Simulation summary

We ran Meep, on r2SCAN on BaTi2As2O [P4/mmm] and found that its wire-grid polarizer extinction ratio at 365 nm is 26.0 dB and its TM transmittance of the wire-grid polarizer at 365 nm is 66 %.
When Ti3O3N2 [Cmcm] is calculated with Meep, on r2SCAN+U with the gap of HSE06, the wire-grid polarizer extinction ratio at 365 nm is 5.9 dB and the TM transmittance of the wire-grid polarizer at 365 nm is 87 %.